DFT results

amorphous indium gallium zinc oxide with an atomic ratio of In:Ga:Zn = 3:2:1, O atom (of those within 4 Å) whose 1s level changes most at interstitial H (charge -1) by HSE06 ΔSCF on r2SCAN geometries (remark: not checked against measurements; a learned potential made the glass; some sites aren't minima in HSE06; some sites include a lasting rearrangement of the glass; most sites probably have a lower form) -> 1σ of the O 1s CLS (N = 7 sites) 0.53 eV
bare W(110) slab, reaction AlMe3 → AlMe2* + Me* (AlMe3 = trimethylaluminium) at a full inhibitor layer of aniline (bound by aniline → C6H6N* + ½ H2; 2.0 per nm²), surface cell area 1.48 nm², p = 10 Pa by transition-state theory on rev-vdW-DF2//r2SCAN+rVV10 (remark: not checked against measurements; the product can fall back, so it assumes a further step that takes 1 s; with estimated vibrations) -> log10 of the net rate per site in s⁻¹ at 150 °C, for this reaction in the absence of competing ones 2.8, log10 of the net rate per site in s⁻¹ at 250 °C, for this reaction in the absence of competing ones -0.6, log10 of the net rate per site in s⁻¹ at 350 °C, for this reaction in the absence of competing ones -2.9
As in place of one Mo atom in the top plane of the Mo(100) surface by rev-vdW-DF2 (remark: this method missed its lab check on pure metals; run without spin, though it may be magnetic; metastable, as the impurity lies lower away from the site) -> E_form(As_Mo) with respect to AsH3(g) − 3/2 H2(g) and solid Mo -2.83 eV, energy of the impurity at this site relative to the same kind of site 4.6 Å deep (negative means more stable here) -2.76 eV
LiNbO3-type lithium tantalate, B(Li) defect, each chemical potential set to the energy per atom of the pure element by HSE06 (remark: not checked against measurements) -> defect formation energy at mid-gap 0.15 eV, preferred defect charge q with the electron chemical potential at mid-gap 2 e, E_form at the VBM (q = +2) -5.34 eV, E_form at the VBM (q = 0) 4.59 eV
Ir(111) (clean surface), O atom (bonded to 3 Ir of the surface; accepting an H bond from O) of reacted H2O2 (split into H2O (on Ir) and O (on Ir)), areal coverage of 0.98 per square nanometer by r2SCAN+rVV10 (remark: other products may be lower) -> distance from O to the nearest surface Ir atom 2.03 angstrom, maximum bond length r_max(O–Ir_surf) 2.08 angstrom, d(H···A) of the H-bond accepted from O 2.25 angstrom, height h above the top non-H atom of the adsorbate-free slab 1.3 angstrom
tetragonal (P42/nmc) HfO2 with Ti on 6.25% of the cation sites, clamped to the polar phase's (001) plane at -1% biaxial strain, in its own lowest orientation, one quasi-random Hf30Ti2O64 cell by LDA (remark: the same calculation in r2SCAN+rVV10 missed its lab check; the tetragonal cell is distorted, and is tetragonal only on average) -> total energy relative to the ferroelectric orthorhombic (Pca2_1) film 55.7 meV per formula unit
reactant-complex minimum on the gas-phase potential energy surface for the silylation MoCl4 + Si2H6 → Mo(SiH3)Cl3 + SiH3Cl, triplet electronic state by PBE0-D3(BJ)//ωB97X-D3(BJ) (remark: not checked against measurements) -> enthalpy at 298 K with respect to the infinitely separated reactants -17.0 kJ/mol
monoclinic HfO2 (space group P21/c), vacancy of O next to interstitial H, charge -2, at a 4-fold site of O, C1 symmetry, local vibrational mode: the 3rd highest of 3 by PBEsol at r2SCAN's lattice (remark: may lie within the host's longitudinal optical band) -> harmonic wavenumber ν̃ 793 cm^-1
wz-AlN with a cation-site Yb concentration of 4.17%, stress-free, Al46Yb2N48 SQS supercell, one configuration by PBEsol -> ε⊥^S (static, E ⊥ c) 8.50, εzz (static, z ∥ c) at constant strain 10.16
a-SiO2 with 4.1 OH/nm², etch step (*O)2SiF2 + H2O(g) → (*O)SiF2(OH) + *OH (H2O breaking the Si-O back bond; once the site has reacted with 1 HF), site with one Si atom initially bonded to two F (1.57, 1.57 Å) and two O (1.61, 1.61 Å), 1.45 nm² surface cell by r2SCAN+rVV10 (remark: one patch of a glass that a learned potential made; one site of one small amorphous model; the surface is metastable, as it has a lower form) -> Bader charge of the reacting Si atom at the transition state 3.37 e, Bader charge of the reacting H atom at the transition state 0.65 e
diamond cubic Si (space group Fd-3m), Sb on Si's site next to interstitial N, charge +1, Cs symmetry by PBEsol at r2SCAN's lattice -> mean bond length d_N–Si from the defect N to its 3 nearest Si atoms (64-atom host supercell, 1×1×1 k-mesh) 1.747 angstrom
gaseous Rh(O)H2⁻, singlet, anion of: dihydridooxorhodium by r2SCAN-D4//ωB97X-D3(BJ) -> relative electronic energy of the triplet (singlet = 0) 0.20 eV